| crystal | system | theory | d_min(Ru–Si), adsorbate Ru to surface Si [Å] | largest Ru-C bond length inside the adsorbate [Å] | maximum C–C bond distance in the adsorbate [Å] |
|---|---|---|---|---|---|
| Ru(cyclo[CH2CHCHCHCHCH]) adsorbed on Ru/Si-terminated CsCl-type RuSi(110) precovered with 14.4 Si per nm² | 0.97 nm² of surface per periodic cell | rev-vdW-DF2 | 2.38 | 2.29 | 1.51 |